Calculated properties

GaCl (gallium chloride) [C2/m, No. 12], sheet, number of layers: 2; rVV10; CBM depth below vacuum: 4.71 eV
Te2O3F2 [P-1, No. 2], sheet, number of layers: 2; r²SCAN+rVV10; CBM depth below vacuum: 3.56 eV
PtSSe [Pm, No. 6], sheet, number of layers: 1; HSE06+D3; CBM depth below vacuum: 4.24 eV
ordered Sn0.5Ge0.5Se2 [P-42c, No. 112], (1 0 1) surface plane, 15.1 Å slab; PBEsol; CBM depth below vacuum: 4.88 eV
V2TiO5 (vanadium titanium oxide) [Cmcm, No. 63], (0 0 1) surface plane, 14.6 Å slab; HSE06; CBM depth below vacuum: 2.95 eV
Mg2PbS3 (magnesium lead sulfide) [P-3m1, No. 164], (11-20) surface plane, 7.6 Å slab; WC; CBM depth below vacuum: 3.42 eV
Sb2Se3 [P21/c, No. 14], sheet, number of layers: 2; r²SCAN+D3(BJ); CBM depth below vacuum: 4.05 eV [experimental value: Sb2Se3 (Pnma): electron affinity = 4.15 eV]
MgPSe3, sheet; HISS; CBM depth below vacuum: 3.34 eV
ordered GaSe0.5S0.5, As_{S} in a sheet, on 1 of 8 sublattice sites; sX-LDA (remark: doubtful); CBM depth below vacuum: 5.49 eV
ordered K0.5Na0.5C [Pnma, No. 62], (0 1 0) surface plane, 8.2 Å slab; SCAN+rVV10; CBM depth below vacuum: 0.84 eV
double perovskite Ca2AlNbO6, (0 1 0) surface plane, 8.1 Å slab; PBEsol; CBM depth below vacuum: 3.16 eV
ordered Hg0.75Zn0.25Te [I-42m, No. 121], (1 0 0) surface plane, 6.4 Å slab; HSE06 (remark: doubtful: the cells may differ in a second way, such as a distortion that only some of them made, so their differences needn't come from the stated change); CBM depth below vacuum: 4.05 eV
Cs2N3Br [P4/mbm, No. 127], (1 0 0) surface plane, 6.3 Å slab; r2SCAN; CBM depth below vacuum: 0.71 eV
NaSnF2Br [P21/m, No. 11], (0 0 1) surface plane, 7.7 Å slab; MS0; CBM depth below vacuum: 1.94 eV
K2SCl6 [C2/m, No. 12], (1 1 0) surface plane, 11.1 Å slab; HSE06; CBM depth below vacuum: 3.66 eV
BaIn2Te4 (barium indium telluride) [P4/nbm, No. 125], (1 0 1) surface plane, 13.6 Å slab; r2SCAN; CBM depth below vacuum: 4.09 eV